Task: estimate the DFT (r2SCAN) result for Ba₂TiO₃(TeO₃) (space group R3, no. 146).
Answer: formation energy from the elements -2.65 eV atom⁻¹

Task: estimate the r2SCAN+rVV10 result for K4HfTe4 (space group P42/nmc).
Answer: hull distance 0.0 meV/atom, crystal binding energy relative to isolated atoms 3.47 eV atom⁻¹, theoretical density 3.80 g/cm^3 and formation energy with SOC -1.196 eV atom⁻¹

Q: What does DFT (r2SCAN) give for Ca₂Pd₃O₈ (space group C2/m, no. 12)?
A: The average QTAIM charge of Ca is 1.63 e, the average QTAIM charge of Pd is 1.49 e and the average QTAIM charge of O is -0.97 e.

Task: estimate the r2SCAN with spin–orbit coupling result for LiY₄CuO₈ (space group Cmmm, no. 65).
Answer: spin splitting of the valence band 0.00 meV, spin-splitting coefficient αVB 0.00 eV Å, SOC-induced conduction-band spin splitting 0.00 meV and spin-splitting parameter α of the conduction band 0.00 eV Å

Task: estimate the r2SCAN+rVV10 shifted to the HSE06 gap result for LaUSe₄ (space group C2/m, no. 12).
Answer: refractive index n (λ → ∞) 2.75, ion-clamped dielectric constant 7.58, real refractive index (589 nm) 3.44, long-wavelength refractive-index anisotropy 0.305, birefringence (λ = 589 nm) 0.616 and direct absorption onset at α = 1 μm⁻¹ 1.82 eV

Task: estimate the r2SCAN+rVV10 result for CrTeS (space group P3m1, no. 156).
Answer: average QTAIM charge of Cr 1.20 e, average QTAIM charge of Te -0.35 e and average QTAIM charge of S -0.85 e

Task: estimate the r2SCAN+rVV10 result for ZnPuCl₆ (space group P3̄1m, no. 162).
Answer: electron DOS effective mass 18 m0, CB effective density of states at 300 K 2e+21 cm^-3, separation between the lowest conduction band and the next one of the same spin 0.39 eV, ΔE from CBM to opposite-spin CBM 0.98 eV, effective mass of a hole (m*h) 3.1 m0 and effective hole mass for density of states calculations 3.3 m0

Q: What does DFT (r2SCAN) give for La₂Rh₄PdSn₃ (space group P4̄m2, no. 115)?
A: The electronic density of states at the Fermi level N(EF) is 0.52 per eV per atom.

Task: estimate the r2SCAN+rVV10 result for C₈H₁₈Cl₂N₂O₂Zn (space group P1̄, no. 2).
Answer: average volume per atom 9.1 Å^3/atom

Task: estimate the DFT (r2SCAN) result for CaRhIr2B2 (space group Cmmm).
Answer: free-carrier plasma frequency 4.09 eV, Fermi-surface rms average of vF 7.06 ×10⁵ m/s, ρλ 21.4 ×10⁻¹⁶ Ω m², lowest plasma frequency ωp 3.92 eV, maximum plasma frequency 4.36 eV and ρλ product along the best axis 19.1 ×10⁻¹⁶ Ω m²

Task: estimate the r2SCAN+rVV10 result for BaSnSiS₄ (space group P2₁/m, no. 11) (remark: elastically unstable).
Answer: C46 -7.5 GPa

Task: estimate the DFT (r2SCAN) result for Zr₃NiPtAuZn₃ (space group P6̄, no. 174).
Answer: partial DOS of Zr 4d states at EF per eV and Zr atom 0.92, partial DOS of Ni 3d states at EF per eV and Ni atom 0.42, partial DOS of Pt 5d states at EF per eV and Pt atom 0.14, partial DOS of Au 5d states at EF per eV and Au atom 0.070 and partial DOS of Zn 3d states at EF per eV and Zn atom 0.009

Task: estimate the r2SCAN with spin–orbit coupling result for La₂CoAuN (space group P4/mmm, no. 123).
Answer: magneto-crystalline anisotropy energy density K_MCA 0.42 MJ/m³ and MAE 0.27 meV per magnetic atom

Task: estimate the DFT (r2SCAN) result for TaPt₂Cu (space group Pmmn, no. 59).
Answer: 450 nm reflectance 54 %, 550 nm reflectance 52 %, 633 nm reflectance 54 % and 650 nm reflectance 54 %

Task: estimate the r2SCAN shifted to the HSE06 gap result for Ca₅Mo₂N₇ (space group P1̄, no. 2).
Answer: refractive index n (λ → ∞) 2.41, ion-clamped dielectric constant 5.83, real refractive index (589 nm) 2.59, long-wavelength refractive-index anisotropy 0.193, birefringence (λ = 589 nm) 0.277 and direct absorption onset at α = 1 μm⁻¹ 2.32 eV

Task: estimate the DFT (r2SCAN) result for Cs₂RbLuF₆ (space group Fm3̄m, no. 225).
Answer: average volume per atom 21.9 Å^3/atom